Calculated properties

* SrZn2P2 (space group No. 139): PBEsol+U (remark: doubtful: the gap is so narrow that the bands may be inverted) CBM effective mass 0.26 m_e
* CsRhSe2 (space group No. 160): SCAN CBM effective mass 0.41 m_e
* Sc2CrH6 (space group No. 225): DFT (r2SCAN) CBM effective mass 0.61 m_e
* CuAl2PSe2 (space group F222): DFT-PBEsol (remark: doubtful: it relaxed to a cell whose proportions differ from the given one's by over 8%) CBM effective mass 0.22 m_e
* SnSe5 (space group No. 12): TASK CBM effective mass 0.35 m_e
* HfGeO4 (space group No. 18): DFT-PBEsol CBM effective mass 0.43 m_e
* Sc2Bi2Sb2Te9 (space group No. 8), two-dimensional crystal, number of layers: 1: HSE03 CBM effective mass 1.01 m_e
* ordered Ga0.4Al0.6As0.8Sb0.2 (space group No. 44): r2SCAN+SOC (remark: doubtful) CBM effective mass 0.12 m_e
* InSbO3 (space group No. 148): MS0 (remark: doubtful) CBM effective mass 2.35 m_e
* ordered Pb2SnSTe0.5Se1.5 (space group No. 8): hybrid DFT (HSE06) CBM effective mass 0.15 m_e
* GdAlF6 (space group No. 225): HISS CBM effective mass 0.62 m_e
* kermesite (Sb2OS2), two-dimensional crystal, 2L: r2SCAN+D3(BJ) CBM effective mass 1.15 m_e